First-principles data

NbOI2-type monolayer NbOI2 (under +2% uniaxial strain along the halogen-bridged direction, M–O chain axis clamped, relaxed from polar starting geometry) was studied in DFT-r2SCAN (remark: not checked against measurements), where its 2D stress along the metal-oxygen chain axis (positive if tensile) equals 0.09 N/m and its 2D stress along the halogen-bridged axis (positive if tensile) equals 1.32 N/m.